Simulation summary

rutile TiO₂ supercell (16 formula units) with 1 Mg and 2 Ta substituting for Ti atoms, lowest arrangement found, stress-free, space group Cm, the ideal rutile cell's axes a ≤ b by DFT-LDA (remark: the same calculation in PBEsol on the r2SCAN+rVV10 structure missed its lab check; the rutile cell can't hold a distortion that may lower it) -> ion-clamped dielectric constant in the a direction 6.81, high-frequency dielectric constant along b 6.81, clamped-ion dielectric constant in the c direction 8.06
rutile TiO2 with 1 Si for Ti in 8 formula units, (110) film clamped to the lattice of IrO2, space group Cm, the ideal rutile cell's axes a ≤ b by DFT-LDA (remark: the same calculation in PBEsol on the r2SCAN+rVV10 structure missed its lab check; for one orientation of the dopants) -> ion-clamped dielectric constant in the a direction 6.92, high-frequency dielectric constant along b 6.92, clamped-ion dielectric constant in the c direction 6.96
perovskite-phase SrTiO₃ with Zr occupying 6 of the Ti sites in 8 formula units, one quasi-random cell, stress-free, space group P21, pseudocubic axes a ≤ b ≤ c by DFT (PBEsol) (remark: the same calculation in PBEsol on the r2SCAN+rVV10 structure missed its lab check) -> ion-clamped dielectric constant in the a direction 4.95, high-frequency dielectric constant along b 4.97, clamped-ion dielectric constant in the c direction 4.80
rutile TiO2 with 1 Al for Ti and 1 P for Ti in 16 formula units, lowest arrangement found, stress-free, space group P1, the ideal rutile cell's axes a ≤ b by PBEsol on r2SCAN+rVV10 geometries (remark: this method missed its lab check; the rutile cell can't hold a distortion that may lower it) -> ion-clamped dielectric constant in the a direction 6.29, high-frequency dielectric constant along b 6.34, clamped-ion dielectric constant in the c direction 7.53
perovskite-phase BaTiO₃ with Sn occupying 2 of the Ti sites in 8 formula units, one quasi-random cell, stress-free, space group Cm, pseudocubic axes a ≤ b ≤ c by DFT-LDA (remark: the same calculation in PBEsol on the r2SCAN+rVV10 structure missed its lab check) -> ion-clamped dielectric constant in the a direction 5.64, high-frequency dielectric constant along b 5.64, clamped-ion dielectric constant in the c direction 5.48
rutile TiO₂ supercell (8 formula units) with 1 Sc and 1 V substituting for Ti atoms, lowest arrangement found, stress-free, space group P1, the ideal rutile cell's axes a ≤ b by PBEsol on r2SCAN+rVV10 geometries (remark: this method missed its lab check) -> ion-clamped dielectric constant in the a direction 6.65, high-frequency dielectric constant along b 6.61, clamped-ion dielectric constant in the c direction 7.92
perovskite-phase SrTiO₃ with Hf occupying 1 of the Ti sites in 4 formula units, stress-free, space group P1, pseudocubic axes a ≤ b ≤ c by DFT-LDA (remark: the same calculation in PBEsol on the r2SCAN+rVV10 structure missed its lab check; its symmetry isn't settled) -> ion-clamped dielectric constant in the a direction 5.71, high-frequency dielectric constant along b 5.70, clamped-ion dielectric constant in the c direction 5.58
Ruddlesden-Popper Sr₂TiO₄ with 4 Sr replaced by Ca per 4 formula units, lowest arrangement found, stress-free, space group P-421m, the ideal Ruddlesden-Popper cell's axes a ≤ b by DFT-LDA (remark: the same calculation in PBEsol on the r2SCAN+rVV10 structure missed its lab check) -> ion-clamped dielectric constant in the a direction 5.15, high-frequency dielectric constant along b 5.15, clamped-ion dielectric constant in the c direction 4.85
TiO₂:Ga (rutile, 2 Ga_Ti + 1 V_O in 8 f.u.), lowest arrangement found, (110) film clamped to the lattice of RuO2, space group P1, the ideal rutile cell's axes a ≤ b by PBEsol on r2SCAN+rVV10 geometries (remark: this method missed its lab check; for one orientation of the dopants) -> ion-clamped dielectric constant in the a direction 6.16, high-frequency dielectric constant along b 6.30, clamped-ion dielectric constant in the c direction 7.01
(Mg, W) co-doped SrTiO₃ perovskite (1 Mg and 1 W on Ti sites per 4 f.u.), lowest arrangement found, stress-free, space group P-1, pseudocubic axes a ≤ b ≤ c by DFT-LDA (remark: the same calculation in PBEsol on the r2SCAN+rVV10 structure missed its lab check) -> ion-clamped dielectric constant in the a direction 5.40, high-frequency dielectric constant along b 5.40, clamped-ion dielectric constant in the c direction 5.35
rutile TiO2 with 2 Al for Ti and 2 interstitial Li in 8 formula units, lowest arrangement found, stress-free, space group C2, the ideal rutile cell's axes a ≤ b by PBEsol on r2SCAN+rVV10 geometries (remark: this method missed its lab check) -> ion-clamped dielectric constant in the a direction 5.34, high-frequency dielectric constant along b 5.41, clamped-ion dielectric constant in the c direction 6.45
a (111) superlattice of rock-salt MgO and BeO, 4 and 2 cation planes in turn, stress-free, space group Cm, pseudocubic axes a ≤ b ≤ c by DFT (PBEsol) (remark: the same calculation in PBEsol on the r2SCAN+rVV10 structure missed its lab check; the rock-salt cell is partly reconstructed; functionals give different space groups) -> ion-clamped dielectric constant in the a direction 3.19, high-frequency dielectric constant along b 3.19, clamped-ion dielectric constant in the c direction 3.19
SrTiO₃ perovskite (1 Ga replacing Ti, 1 H interstitial, 4-f.u. cell), lowest arrangement found, stress-free, space group Pm, pseudocubic axes a ≤ b ≤ c by PBEsol on r2SCAN+rVV10 geometries (remark: this method missed its lab check) -> ion-clamped dielectric constant in the a direction 5.49, high-frequency dielectric constant along b 5.50, clamped-ion dielectric constant in the c direction 5.19
Ruddlesden-Popper Sr₂TiO₄ with 2 Ti replaced by Zr per 4 formula units, lowest arrangement found, stress-free, space group P21/c, the ideal Ruddlesden-Popper cell's axes a ≤ b by DFT (PBEsol) (remark: the same calculation in PBEsol on the r2SCAN+rVV10 structure missed its lab check) -> ion-clamped dielectric constant in the a direction 4.61, high-frequency dielectric constant along b 4.61, clamped-ion dielectric constant in the c direction 4.52
rutile TiO2 with 1 Al for Ti and 1 interstitial H in 8 formula units, lowest arrangement found, (110) film clamped to the lattice of IrO2, space group P1, the ideal rutile cell's axes a ≤ b by DFT (PBEsol) (remark: the same calculation in PBEsol on the r2SCAN+rVV10 structure missed its lab check) -> ion-clamped dielectric constant in the a direction 6.44, high-frequency dielectric constant along b 6.55, clamped-ion dielectric constant in the c direction 6.76
perovskite-phase CaTiO₃ with Hf occupying 6 of the Ti sites in 8 formula units, one quasi-random cell, stress-free, space group P1, pseudocubic axes a ≤ b ≤ c by DFT (PBEsol) (remark: the same calculation in PBEsol on the r2SCAN+rVV10 structure missed its lab check) -> ion-clamped dielectric constant in the a direction 4.73, high-frequency dielectric constant along b 4.79, clamped-ion dielectric constant in the c direction 4.68
perovskite-type SrTiO₃ with 2 N and 1 vacancy, both on the O sublattice, per 8 formula units, lowest arrangement found, stress-free, space group Pm, pseudocubic axes a ≤ b ≤ c by PBEsol on r2SCAN+rVV10 geometries (remark: this method missed its lab check) -> ion-clamped dielectric constant in the a direction 6.22, high-frequency dielectric constant along b 6.27, clamped-ion dielectric constant in the c direction 6.44
rutile TiO2 with 1 Er for Ti and 1 interstitial H in 8 formula units, lowest arrangement found, stress-free, space group P1, the ideal rutile cell's axes a ≤ b by PBEsol on r2SCAN+rVV10 geometries (remark: this method missed its lab check) -> ion-clamped dielectric constant in the a direction 6.27, high-frequency dielectric constant along b 6.33, clamped-ion dielectric constant in the c direction 7.13
rutile TiO₂/SnO₂ (100) superlattice, 3 and 1 cation planes in turn, stress-free, space group P2/m, the ideal rutile cell's axes by DFT-LDA (remark: the same calculation in PBEsol on the r2SCAN+rVV10 structure missed its lab check) -> ion-clamped dielectric constant in the a direction 6.24, high-frequency dielectric constant along b 6.41, clamped-ion dielectric constant in the c direction 7.64
anatase TiO₂ supercell of 8 formula units with 1 Ta substituting for Ti and 1 N for O, lowest arrangement found, stress-free, space group Cm, the ideal anatase cell's axes a ≤ b by PBEsol on r2SCAN+rVV10 geometries (remark: this method missed its lab check) -> ion-clamped dielectric constant in the a direction 6.72, high-frequency dielectric constant along b 7.34, clamped-ion dielectric constant in the c direction 6.36
(Zn, Nb) co-doped SrTiO₃ perovskite (1 Zn and 2 Nb on Ti sites per 4 f.u.), lowest arrangement found, stress-free, space group P1, pseudocubic axes a ≤ b ≤ c by PBEsol on r2SCAN+rVV10 geometries (remark: this method missed its lab check) -> ion-clamped dielectric constant in the a direction 5.29, high-frequency dielectric constant along b 5.26, clamped-ion dielectric constant in the c direction 5.24
Ruddlesden-Popper Sr2TiO4 with 1 La for Sr and 1 Al for Ti in 4 formula units, lowest arrangement found, stress-free, space group Pmm2, the ideal Ruddlesden-Popper cell's axes a ≤ b by PBEsol on r2SCAN+rVV10 geometries (remark: this method missed its lab check) -> ion-clamped dielectric constant in the a direction 4.91, high-frequency dielectric constant along b 4.91, clamped-ion dielectric constant in the c direction 4.70
SrHfO₃ perovskite (1 Al replacing Hf, 1 H interstitial, 8-f.u. cell), lowest arrangement found, stress-free, space group P1, pseudocubic axes a ≤ b ≤ c by DFT (PBEsol) (remark: the same calculation in PBEsol on the r2SCAN+rVV10 structure missed its lab check) -> ion-clamped dielectric constant in the a direction 4.40, high-frequency dielectric constant along b 4.25, clamped-ion dielectric constant in the c direction 4.39
rutile TiO2 with 2 Al for Ti and 1 O vacancy in 8 formula units, lowest arrangement found, (110) film at -2% biaxial strain, space group Cm, the ideal rutile cell's axes a ≤ b by DFT (PBEsol) (remark: the same calculation in PBEsol on the r2SCAN+rVV10 structure missed its lab check) -> ion-clamped dielectric constant in the a direction 5.34, high-frequency dielectric constant along b 5.34, clamped-ion dielectric constant in the c direction 6.26